Calculated properties

r2SCAN+rVV10 with HSE06 band edges predicts that a film of cubic strontium zirconate (100) on tetragonal barium molybdate (001) has a VBO (SrZrO3 − BaMoO4) of 1.84 eV and a CBO (SrZrO3 − BaMoO4) of 1.16 eV. r2SCAN+rVV10 with HSE06 band edges gives Fm-3m SrS(100) on I4/mmm K2UO4(001) a VBO (SrS − K2UO4) of 1.35 eV and a CBO (SrS − K2UO4) of 1.48 eV. r2SCAN+rVV10 with HSE06 band edges gives a film of rhombohedral RbLaS2 (0001) on trigonal magnesium chloride (0001) a VBO (RbLaS2 − MgCl2) of 6.25 eV and a CBO (RbLaS2 − MgCl2) of 2.67 eV. r2SCAN+rVV10 with HSE06 band edges predicts that a film of rhombohedral ferric oxide (0001) on high-temperature hexagonal barium aluminate (0001) has a VBO (Fe2O3 − BaAl2O4) of 0.951 eV and a CBO (Fe2O3 − BaAl2O4) of -1.24 eV.